Computed values

According to PBE, orthorhombic Th3Co2Si2 (Immm, No. 71) has a ΔE_f of -0.56 eV atom⁻¹.

According to r2SCAN+U, monoclinic SrMn3O4 (P21/m, No. 11) has a ΔE_f of -2.18 eV atom⁻¹.

According to HSEsol, Rb2CuP3S9 (P1) has a ΔE_f of -0.61 eV atom⁻¹.

According to r²SCAN, tetragonal Zr4Sb2H (I4/mmm, No. 139) has a ΔE_f of -0.74 eV atom⁻¹.

At the r²SCAN level, α-HgS (P3121) shows a ΔE_f of -0.24 eV atom⁻¹. Experimentally, HgS (P3121) has a formation enthalpy of -58.2 kJ/mol (α (cinnabar), 298 K).

At the r2SCAN+U level, monoclinic K2Ag4Cr3O12 (C2/m, No. 12) shows a ΔE_f of -1.42 eV atom⁻¹.

According to r²SCAN, Li2CoO3 (C2/m) has a ΔE_f of -1.75 eV atom⁻¹.

According to r²SCAN, tetragonal TaNbCo4In2 (P4/mmm, No. 123) has a ΔE_f of -0.10 eV atom⁻¹.

According to r2SCAN+D4, cubic SeCl4 (I-43m, No. 217) has a ΔE_f of -0.49 eV atom⁻¹. In the lab, SeCl4 (C2/c) shows a formation enthalpy of -189 kJ/mol, or -0.392 eV/atom (298 K).

At the r²SCAN level, orthorhombic RbTaTeO6 (Imma, No. 74) shows a ΔE_f of -2.15 eV atom⁻¹.

According to r²SCAN, PdPtSi (P-62m) has a ΔE_f of -0.73 eV atom⁻¹.

At the r2SCAN+rVV10 level, La4NiMn3O12 (P-1) shows a ΔE_f of -3.00 eV atom⁻¹.